First-principles data

Crystal	Symmetry	System	Functional	Remark	Result	experiment
Hf2ZrTiSi8	Pm, #6	Ti_Hf^0 defect (site 2 of 2), 24-atom cell, from the pure elements	PBEsol	doubtful: it includes the strain energy of another functional's geometry	formation energy 0.2 eV	-
Mo4S7Te	Pm, #6	Fe_Mo defect (site 1 of 4), 25% Fe	PBE+D3(BJ)	doubtful: the moment doesn't fit the electron count, so bands are partly filled on this k-mesh	net spin moment of the cell 1.187 μB; largest spin moment on one atom 1.053 μB	-
NiMn (10-10)	R-3m, #166	7.7 Å film	PBE	doubtful	work function 4.2 eV	-
AlGaN2	P4/mmm, #123	-	GW (G₀W₀@PBE)	-	calculated band gap 2.4 eV	-
HfZrTiCN2	Amm2	-	PET-OMat-S (machine-learned potential)	-	bulk modulus 238 GPa	-
zirconium silicon selenide	P4/nmm, #129	-	r2SCAN	-	lattice constant a 3.631 Å; lattice constant c 8.471 Å; density 5.897 g/cm³; mean distance to the nearest neighbour 2.697 Å; shortest distance between two atoms 2.567 Å	a = 3.623 Å (tetragonal), density 5.98 g/cm³ (tetragonal, X-ray density)
Al4Se3S	P3m1, #156	Pb_Al defect (site 2 of 4), under +3% of biaxial strain in the (0001) plane, 1 in 16	PBE+D3(BJ)	-	lattice constant a 3.794 Å; lattice constant c 15.92 Å; mean distance from the doped site to its 4 nearest neighbours 2.760 Å; change in volume per atom 0.391 %	-
InGaPSb	R3m	(11-20) surface, 4.2 Å film	HSE06+D3(BJ)	-	electron affinity 3.4 eV	-
Cu2InAlO4 (010)	C2/m, #12	6.1 Å film	PBEsol	-	electron affinity 4.3 eV	-
MgZnSi2O6	R3, #146	Bi_Mg defect, 1 in 4	PBEsol	-	substitution energy 8.1 eV	-
anatase titanium(IV) oxide	-	-	HSE06	-	calculated band gap 3.6 eV	band gap 3.2 eV (anatase, bulk)
cotunnite-type calcium dihydride (010)	Pnma, #62	5.3 Å film	PBEsol	-	surface energy 0.8 J/m²	-
quartz (silicon(IV) oxide)	P3121, #152	(0001) face, 11.0 Å film	PBE	-	ionization potential 8.4 eV	SiO2 (amorphous): ionisation energy 9.4 eV
Cd2HgZnS4	P3m1, #156	-	MACE-MPA-0 (machine-learned potential)	-	elastic constant C44 14.20 GPa	-
BiSbSe3	R3m, #160	freestanding sheet, 2 layers	HSE06+D3(BJ)	-	calculated smallest direct gap 0.735 eV	-
CdHgTe2 (100)	Pmn21, #31	6.9 Å film	HSEsol	-	electron affinity 3.7 eV	-